Simulation summary

| Compound | Symmetry | System | Theory | Remark | Result |
|---|---|---|---|---|---|
| monoclinic zirconium dioxide | P2₁/c, monoclinic | tantalum–calcium defect pair (Ta_Zr–Ca_Zr), charge 0, spin 1/2, about C1 symmetry, nucleus: O with 2 Zr at 2.13 to 2.22 Å and 1 Ca at 2.28 Å, with the most spin | PBEsol on HSE06 geometries | this charge is never the stable one | ¹⁷O isotropic hyperfine coupling constant -18.4 MHz; uniaxial hyperfine constant b of the oxygen-17 nucleus (A∥ = a + 2b) -83.2 MHz; oxygen-17 quadrupole coupling constant (QCC) -9.58 MHz; site spin magnetisation (Voronoi-cell integration) 0.575 electrons |
| HfZrO4 | Pc | Al on Zr's site next to La on Hf's site, polar orthorhombic phase, Hf and Zr in alternate (001) planes, charge -1, spin 1/2, about C1 symmetry, nucleus: O with 1 O at 2.11 Å, 1 Zr at 2.12 Å and 2 Hf at 2.13 to 2.17 Å, 2.11 Å from the atom with the most spin | r2SCAN on HSE06 geometries | this charge is never the stable one; in a test radical the isotropic part was over 25% off the all-electron value | ¹⁷O isotropic hyperfine coupling constant -91.2 MHz; uniaxial hyperfine constant b of the oxygen-17 nucleus (A∥ = a + 2b) -73.3 MHz |
| o-hafnia | Pca2₁, orthorhombic | tantalum–magnesium defect pair (Ta_Hf–Mg_Hf), charge -2, spin 1/2, about C1 symmetry, nucleus: O with 2 Hf at 2.04 to 2.11 Å and 1 Ta at 2.13 Å, 2.13 Å from the atom with the most spin | PBEsol on HSE06 geometries | the electron may be partly the host's own | ¹⁷O isotropic hyperfine coupling constant -3.06 MHz; uniaxial hyperfine constant b of the oxygen-17 nucleus (A∥ = a + 2b) -3.31 MHz; oxygen-17 quadrupole coupling constant (QCC) 2.06 MHz; site spin magnetisation (Voronoi-cell integration) 0.043 electrons |
| beta-gallium(III) oxide | - | nitrogen–calcium defect pair (N_O–Ca_Ga), charge +3, spin 1/2, on the O site with 3 Ga at a mean 1.91 Å and the Ga site with 6 O at a mean 2.00 Å, about C1 symmetry, nucleus: O with 1 N at 1.33 Å and 1 Ga at 2.02 Å, 1.33 Å from the atom with the most spin | HSE06 | - | ¹⁷O isotropic hyperfine coupling constant -16.9 MHz; uniaxial hyperfine constant b of the oxygen-17 nucleus (A∥ = a + 2b) -29.4 MHz; oxygen-17 quadrupole coupling constant (QCC) -11.5 MHz; EFG asymmetry (Vxx − Vyy)/Vzz 0.62; site spin magnetisation (Voronoi-cell integration) 0.156 electrons; PAW-sphere s spin population of the atom 0.003 electrons |
| theta-aluminum oxide | - | vacancy–magnesium defect pair (V_Al–Mg_Al), charge -1, spin 3/2, on the Al site with 4 O at a mean 1.77 Å and the Al site with 6 O at a mean 1.93 Å, about Cs symmetry, nucleus: O with 2 Al at 1.90 Å, with the most spin | r2SCAN on HSE06 geometries | the ground state is unsure; in a test radical the isotropic part was over 25% off the all-electron value | ¹⁷O isotropic hyperfine coupling constant -33.9 MHz; uniaxial hyperfine constant b of the oxygen-17 nucleus (A∥ = a + 2b) -43.1 MHz |
| hafnon (hafnium silicate) | - | phosphorus–boron defect pair (P_Si–B_Si), charge +1, spin 1/2, about Cs symmetry, nucleus: O with 1 B at 1.62 Å and 2 Hf at 2.32 to 2.36 Å, with the most spin | HSE06 | - | ¹⁷O isotropic hyperfine coupling constant -54.3 MHz; uniaxial hyperfine constant b of the oxygen-17 nucleus (A∥ = a + 2b) -129 MHz; oxygen-17 quadrupole coupling constant (QCC) -13.5 MHz; EFG asymmetry (Vxx − Vyy)/Vzz 0.46; site spin magnetisation (Voronoi-cell integration) 0.864 electrons; PAW-sphere s spin population of the atom 0.013 electrons |
| zirconium silicate | I4₁/amd, tetragonal | vacancy–aluminum defect pair (V_O–Al_Si), charge 0, spin 1/2, about Cs symmetry, nucleus: O with 1 Al at 1.71 Å and 2 Zr at 2.12 to 2.14 Å, 1.71 Å from the atom with the most spin | DD-PBE0 on HSE06 geometries | - | ¹⁷O isotropic hyperfine coupling constant -30.7 MHz; uniaxial hyperfine constant b of the oxygen-17 nucleus (A∥ = a + 2b) -8.14 MHz; site spin magnetisation (Voronoi-cell integration) 0.054 electrons |
| α-quartz silica | P3₂21, trigonal | zirconium–carbon defect pair (Zr_Si–C_Si), charge -1, spin 1/2, about C1 symmetry, nucleus: O with 2 Si at 1.60 Å, 2.72 Å from the atom with the most spin | DD-PBE0 on HSE06 geometries | a lower, rearranged state exists | ¹⁷O isotropic hyperfine coupling constant -7.38 MHz; uniaxial hyperfine constant b of the oxygen-17 nucleus (A∥ = a + 2b) -2.38 MHz; oxygen-17 quadrupole coupling constant (QCC) -5.41 MHz; site spin magnetisation (Voronoi-cell integration) 0.022 electrons |
| tetragonal STO | I4/mcm, tetragonal | silver-on-titanium substitution, charge 0, spin 1/2, about C1 symmetry, nucleus: O with 1 Ag at 1.97 Å, 1 Ti at 2.02 Å and 3 Sr at 2.59 to 2.83 Å, 1.97 Å from the atom with the most spin | HSE06 | this charge is never the stable one; some of the distortion may be the host's own | ¹⁷O isotropic hyperfine coupling constant -13.8 MHz; uniaxial hyperfine constant b of the oxygen-17 nucleus (A∥ = a + 2b) -7.18 MHz; oxygen-17 quadrupole coupling constant (QCC) -9.68 MHz; EFG asymmetry (Vxx − Vyy)/Vzz 0.01; site spin magnetisation (Voronoi-cell integration) 0.038 electrons; PAW-sphere s spin population of the atom 0.002 electrons |
| zinc-blende boron nitride | - | oxygen–carbon defect pair (O_N–C_N), charge +1, spin 1/2, about C1 symmetry, nucleus: O with 4 B at 1.61 to 1.67 Å, part of the defect, 2.58 Å from the atom with the most spin | HSE06 | - | ¹⁷O isotropic hyperfine coupling constant 0.94 MHz; uniaxial hyperfine constant b of the oxygen-17 nucleus (A∥ = a + 2b) -0.37 MHz; oxygen-17 quadrupole coupling constant (QCC) 0.88 MHz; EFG asymmetry (Vxx − Vyy)/Vzz 0.33; site spin magnetisation (Voronoi-cell integration) 0.001 electrons; p contribution to the site's PAW-sphere spin magnetisation 0.001 electrons |
| cubic Y2O3 | Ia-3 | Fe on Y's site, charge -1, spin 2, on the Y site with 6 O at a mean 2.28 Å, about Ci symmetry, nucleus: O with 3 Y at 2.22 to 2.28 Å and 1 Fe at 2.30 Å, 2.3 Å from the atom with the most spin, mean of 4 alike | PBEsol on HSE06 geometries | - | ¹⁷O isotropic hyperfine coupling constant -7.13 MHz; uniaxial hyperfine constant b of the oxygen-17 nucleus (A∥ = a + 2b) -1.66 MHz; oxygen-17 quadrupole coupling constant (QCC) -2.01 MHz; site spin magnetisation (Voronoi-cell integration) 0.050 electrons |
| MgO | Fm-3m | Ti on Mg's site next to a vacancy of Mg, charge -2, spin 1, about C2v symmetry, nucleus: O with 4 Mg at 1.98 to 2.06 Å and 1 Ti at 2.09 Å, 2.09 Å from the atom with the most spin, mean of 2 alike | r2SCAN on HSE06 geometries | in a test radical the isotropic part was over 25% off the all-electron value | ¹⁷O isotropic hyperfine coupling constant 0.11 MHz; uniaxial hyperfine constant b of the oxygen-17 nucleus (A∥ = a + 2b) -2.38 MHz |
| c-indium(III) oxide | - | iridium-on-indium substitution, charge +2, spin 1, on the In site with 6 O at a mean 2.18 Å, about Ci symmetry, nucleus: O with 1 Ir at 2.01 Å and 3 In at 2.23 to 2.28 Å, 2.01 Å from the atom with the most spin, mean of 2 alike | DD-PBE0 on HSE06 geometries | - | ¹⁷O isotropic hyperfine coupling constant -1.18 MHz; uniaxial hyperfine constant b of the oxygen-17 nucleus (A∥ = a + 2b) -3.55 MHz; oxygen-17 quadrupole coupling constant (QCC) -5.17 MHz; site spin magnetisation (Voronoi-cell integration) 0.034 electrons |
| rutile TiO2 | P42/mnm | Cr on Ti's site, charge +1, spin 1/2, about C1 symmetry, nucleus: O with 1 Cr at 1.91 Å and 2 Ti at 1.96 to 1.99 Å, 1.91 Å from the atom with the most spin | DD-PBE0 on HSE06 geometries | - | ¹⁷O isotropic hyperfine coupling constant 2.98 MHz; uniaxial hyperfine constant b of the oxygen-17 nucleus (A∥ = a + 2b) -5.18 MHz; oxygen-17 quadrupole coupling constant (QCC) -2.98 MHz; site spin magnetisation (Voronoi-cell integration) 0.002 electrons |
| IGZO | P2/m, monoclinic | tungsten-on-gallium substitution, Ga and Zn ordered in rows, charge +1, spin 1, about Cs symmetry, nucleus: O with 1 Ga at 1.92 Å, 1 W at 1.93 Å and 1 Zn at 2.04 Å, 1.93 Å from the atom with the most spin, mean of 2 alike | DD-PBE0 on HSE06 geometries | - | ¹⁷O isotropic hyperfine coupling constant -1.52 MHz; uniaxial hyperfine constant b of the oxygen-17 nucleus (A∥ = a + 2b) -5.72 MHz; oxygen-17 quadrupole coupling constant (QCC) 5.48 MHz; site spin magnetisation (Voronoi-cell integration) 0.088 electrons |
| alpha-quartz germania | - | vacancy–fluorine defect pair (V_O–F_O), charge 0, spin 1/2, about C1 symmetry, nucleus: O with 2 Ge at 1.73 to 1.78 Å, 1.78 Å from the atom with the most spin, the higher in isotropic coupling's size of 2 such | HSE06 | this charge is never the stable one | ¹⁷O isotropic hyperfine coupling constant -58.6 MHz; uniaxial hyperfine constant b of the oxygen-17 nucleus (A∥ = a + 2b) -12.2 MHz; oxygen-17 quadrupole coupling constant (QCC) -7.18 MHz; EFG asymmetry (Vxx − Vyy)/Vzz 0.64; site spin magnetisation (Voronoi-cell integration) 0.074 electrons; PAW-sphere s spin population of the atom 0.007 electrons |
| hexagonal lanthana | - | vacancy–germanium defect pair (V_O–Ge_La), charge 0, spin 1/2, on the O site with 4 La at a mean 2.39 Å, about Cs symmetry, nucleus: O with 1 Ge at 1.91 Å and 3 La at 2.49 to 2.64 Å, 1.91 Å from the atom with the most spin, mean of 2 alike | DD-PBE0 on HSE06 geometries | this charge is never the stable one | ¹⁷O isotropic hyperfine coupling constant -4.12 MHz; uniaxial hyperfine constant b of the oxygen-17 nucleus (A∥ = a + 2b) -8.03 MHz; oxygen-17 quadrupole coupling constant (QCC) -3.71 MHz; site spin magnetisation (Voronoi-cell integration) 0.049 electrons |